Computed values

formula & space group & system & functional & result \\
\hline
ordered Ge0.5Si2.5N4 & Pm & - & GGA-PBE & enthalpy of formation -0.9 eV atom⁻¹ \\
Cs2PbGeBr6 & Fm-3m & - & GGA-PBEsol & mass per unit volume 4.677 g/cc; mean NN distance 3.007 angstrom; length of lattice vector a 11.33 angstrom; avg. NN distance at the Br site (2 neighbors) 2.833 angstrom \\
RuB2 & Pmmn & - & LDA & electronic density of states near the Fermi level (within about 0.2 eV) 0.212 states/eV per atom \\
BaSnO2Se & P4/mmm & on the lattice of BaSnO2S & GGA-PBE & mean NN distance 2.393 angstrom; avg. NN distance at the Se site (2 neighbors) 2.531 angstrom \\